{"compound": "In2Si", "space_group": "I4/mcm", "method": "DFT (PBEsol)", "formation energy from the elements [eV atom⁻¹]": 0.20}
{"compound": "Ge1 Nb2 Ni2 Si1", "space_group": "P4mm, #99", "method": "WC", "remark": "doubtful: it includes the strain energy of another functional's geometry", "formation energy from the elements [eV atom⁻¹]": -0.62}
{"compound": "Li3 S1 Se3 Ta1", "space_group": "R3m, #160", "method": "r2SCAN meta-GGA", "formation energy from the elements [eV atom⁻¹]": -1.23}
{"compound": "Al2 Au1 Li1 S4", "space_group": "I-4, #82", "method": "PET-MAD-S 1.6 (machine-learned potential)", "formation energy from the elements [eV atom⁻¹]": -1.12}
{"compound": "Ca2MgNSb", "space_group": "P4/mmm", "method": "DFT-LDA", "formation energy from the elements [eV atom⁻¹]": -1.29}
{"compound": "Rh5 Ru1", "space_group": "Cmmm, #65", "method": "DFT (PBEsol)", "formation energy from the elements [eV atom⁻¹]": 0.01}
{"compound": "As4 Ga3 In4 P3", "space_group": "R3m, #160", "method": "HSE06 hybrid DFT", "formation energy from the elements [eV atom⁻¹]": -0.37}
{"compound": "Pd1 Pt1 Zr6", "space_group": "Pm-3, #200", "method": "r²SCAN+SOC", "formation energy from the elements [eV atom⁻¹]": -0.46}
{"compound": "SrAg2GaSn", "space_group": "Imm2", "method": "DFT (PBEsol)", "formation energy from the elements [eV atom⁻¹]": -0.36}
{"compound": "As2 Cd1 Sn2", "space_group": "R-3m, #166", "method": "r2SCAN meta-GGA", "formation energy from the elements [eV atom⁻¹]": -0.09}
{"compound": "SrSn2", "space_group": "I41/amd", "method": "r²SCAN+D3(BJ)", "remark": "doubtful: it includes the strain energy of another functional's geometry", "formation energy from the elements [eV atom⁻¹]": -0.51}
{"compound": "InGa2Sb2As", "space_group": "Imm2", "method": "PET-OMAD-S (machine-learned potential)", "formation energy from the elements [eV atom⁻¹]": -0.15}